First-principles data

According to r2SCAN+D3(BJ)-ATM, a (001)-oriented tetragonal Cs<sub>2</sub>VF<sub>4</sub> surface (space group No. 139) (7.3 Å film) (remark: not the ground state) has a specific surface energy of 0.2 J/m².
At the Stillinger-Weber (force field) level, Cd2Zn6Se5STe2 (space group Cm) shows a compression modulus of 68 GPa.